formula & space group & case & method & remark & mean electron effective mass [electron masses] \\
\hline
InGa2P3 & I-4m2 & -1.2% uniaxial strain along [100] & rVV10 & - & 0.08 \\
Ga$_{2}$GeSiO$_{7}$ & Cm & - & PBE & doubtful: it relaxed to a cell whose proportions differ from the given one's by over 8% & 0.31 \\
BaSrZrTiO6 & Pmm2 & +1.5% uniaxial strain along [001] & vdW-DF-C09 & - & 0.60 \\
Al$_{6}$PAs$_{3}$Sb$_{2}$ & P3m1 & pressurized to 2 GPa & r2SCAN & - & 0.18 \\
PtCs$_{2}$Br$_{3}$F$_{3}$ & Fmm2 & - & PBEsol & doubtful & 0.80 \\
BiSbSeTe$_{2}$ & - & atomically thin sheet, in-plane strain: +1.5%, biaxial & PBE & - & 0.09 \\
RbSbF$_{6}$ & R$\bar{3}$ & - & AM05 & - & 1.04 \\
MnNaAs & P4/nmm & under biaxial strain of +2.4% in the (110) plane & PBE & doubtful: the gap is so narrow that the bands may be inverted & 1.81 \\
Al$_{2}$GaAs$_{2}$P & Cm & [100] axis strained by +3.6%, remaining dimensions unchanged & PBE & - & 0.09 \\
InLu$_{4}$LiS$_{8}$ & F$\bar{4}$3m & - & optB88-vdW & - & 0.22 \\
AlGa$_{2}$N$_{3}$ & Cm & +4.5% (100) biaxial strain, out-of-plane dimension fixed & PBEsol & - & 0.17 \\
AlInO$_{3}$ & C2/m & - & PBE & - & 0.25 \\
chalcopyrite MgSiN$_{2}$ & - & under uniaxial strain of +0.5% in the [001] direction & PBEsol & - & 0.42 \\
AlB$_{7}$N$_{8}$ & Cmm2 & - & PBE+D3(BJ) & doubtful & 0.79 \\
HfZrSe4 & - & sheet & PBEsol & doubtful: the gap is so narrow that the bands may be inverted & 0.27 \\
MnSe & R$\bar{3}$m & under biaxial strain of +1% in the (11$\bar{2}$0) plane & PBEsol & doubtful: the gap is so narrow that the bands may be inverted & 1.39 \\